Simulation summary

With Vashishta (force field), we obtain for 4H-silicon carbide (space group P63mc) a lowest optical phonon at the zone centre (negative if imaginary) of 185.1 cm⁻¹. With SevenNet-l3i5 (machine-learned potential), we obtain for orthorhombic ZnSnPAs (space group I212121) a lowest optical phonon at the zone centre (negative if imaginary) of 69.41 cm⁻¹. With SevenNet-0 (machine-learned potential), we obtain for hexagonal Ge3Hf3N8 (space group P-6) a lowest optical phonon at the zone centre (negative if imaginary) of 65.69 cm⁻¹. With optB88-vdW, we obtain for hexagonal WMoSe4 (space group P-6m2) a lowest optical phonon at the zone centre (negative if imaginary) of 20.36 cm⁻¹. With PET-OMat-S (machine-learned potential), we obtain for Mn2HgSi (space group P4/mmm) a lowest optical phonon at the zone centre (negative if imaginary) of 75.44 cm⁻¹. Calculations on C11b niobium disilicide (space group I4/mmm) with DFT-PBE yield a lowest optical phonon at the zone centre (negative if imaginary) of 254.8 cm⁻¹. With r2SCAN+rVV10, we obtain for tetragonal Pb3ZnO4 (space group P4/mmm) a lowest optical phonon at the zone centre (negative if imaginary) of -324.3 cm⁻¹. With PET-MAD-S 1.6 (machine-learned potential), we obtain for orthorhombic TiNbGe4 (space group F222) a lowest optical phonon at the zone centre (negative if imaginary) of 97.81 cm⁻¹. Calculations on hexagonal Ba2Ag2CTe (space group P-6m2) with PET-OMAD-S (machine-learned potential) yield a lowest optical phonon at the zone centre (negative if imaginary) of -50.96 cm⁻¹. With MACE-MPA-0 (machine-learned potential), we obtain for cubic antiperovskite Ca3GeO (space group Pm-3m) a lowest optical phonon at the zone centre (negative if imaginary) of 104.8 cm⁻¹. With PET-OMat-S (machine-learned potential), we obtain for hexagonal ScInN2 (space group P-6m2) a lowest optical phonon at the zone centre (negative if imaginary) of 136.4 cm⁻¹. With PET-OMat-S (machine-learned potential), we obtain for orthorhombic TiCoSi4 (space group Amm2) a lowest optical phonon at the zone centre (negative if imaginary) of 63.14 cm⁻¹. Calculations on trigonal LaIn2N3 (space group P-3m1) with DFT-PBEsol yield a lowest optical phonon at the zone centre (negative if imaginary) of 71.94 cm⁻¹. Calculations on SnGe3 (space group P-4m2) (+1% biaxial strain in the (100) plane) with DFT (LDA) yield a lowest optical phonon at the zone centre (negative if imaginary) of 66.14 cm⁻¹. With DFT-PBE, we obtain for trigonal InGaAl2N4 (space group P3m1) a lowest optical phonon at the zone centre (negative if imaginary) of 83.63 cm⁻¹. With GFN1-xTB (tight binding), we obtain for SnSi4C5 (space group P3m1) (+0.5% biaxial strain in the (11-20) plane) a lowest optical phonon at the zone centre (negative if imaginary) of 88.76 cm⁻¹. Calculations on rock-salt scandium nitride (shear strain of +0.75% between the [001] and [110] directions) with DFT-PBE yield a lowest optical phonon at the zone centre (negative if imaginary) of 282.9 cm⁻¹. With DFT-PBE, we obtain for rhombohedral lithium tetrafluoroantimonate (space group R-3m) a lowest optical phonon at the zone centre (negative if imaginary) of -196.3 cm⁻¹. Calculations on a freestanding sheet of TaSnTe4 (in-plane strain: +3%, biaxial) with PET-OMAD-S (machine-learned potential) yield a lowest optical phonon at the zone centre (negative if imaginary) of 19.34 cm⁻¹. With DFT-PBEsol, we obtain for cubic K2AgSbCl6 (space group Fm-3m) (2 GPa) a lowest optical phonon at the zone centre (negative if imaginary) of -71.68 cm⁻¹. Calculations on tetragonal Hg2ClI (space group I4mm) (+2% uniaxial deformation along [110]) with DFT (LDA) yield a lowest optical phonon at the zone centre (negative if imaginary) of 22.31 cm⁻¹. With DFT-PBEsol, we obtain for tetragonal CsGeClI2 (space group P4/mmm) a lowest optical phonon at the zone centre (negative if imaginary) of -133.0 cm⁻¹. With PET-OMat-S (machine-learned potential), we obtain for orthorhombic lanthanum fluoride (space group Pnma) (+1% [100] uniaxial strain, lateral dimensions fixed) a lowest optical phonon at the zone centre (negative if imaginary) of 73.98 cm⁻¹. Calculations on orthorhombic Pb2SnTiO6 (space group Pmm2) with DFT-PBEsol yield a lowest optical phonon at the zone centre (negative if imaginary) of -32.36 cm⁻¹. Calculations on TiPtS4 (space group P-3m1) with optB88-vdW yield a lowest optical phonon at the zone centre (negative if imaginary) of 35.68 cm⁻¹. Calculations on ferroelectric LiNbO3 (space group R3c) (-1% uniaxial strain along [11-20]) with PET-OMAD-S (machine-learned potential) yield a lowest optical phonon at the zone centre (negative if imaginary) of 155.1 cm⁻¹. With SevenNet-l3i5 (machine-learned potential), we obtain for TiAl3N4 (space group P-43m) a lowest optical phonon at the zone centre (negative if imaginary) of 214.2 cm⁻¹. Calculations on monoclinic Sc2GaAlN4 (space group C2/m) with DFT-PBE yield a lowest optical phonon at the zone centre (negative if imaginary) of 137.3 cm⁻¹. With PET-OMAD-S+D3(BJ) (machine-learned potential), we obtain for rhombohedral BiSbSe3 (space group R3m) (+1% (0001) biaxial strain, out-of-plane dimension fixed) a lowest optical phonon at the zone centre (negative if imaginary) of 48.89 cm⁻¹. With SevenNet-0 (machine-learned potential), we obtain for LuYO3 (space group P3m1) a lowest optical phonon at the zone centre (negative if imaginary) of 110.4 cm⁻¹. With PET-MAD-S 1.6 (machine-learned potential), we obtain for tetragonal PdNiSi2 (space group P4mm) a lowest optical phonon at the zone centre (negative if imaginary) of 138.4 cm⁻¹. With PET-OMAD-S (machine-learned potential), we obtain for Sc3YIn2N6 (space group C2/m) a lowest optical phonon at the zone centre (negative if imaginary) of 133.5 cm⁻¹.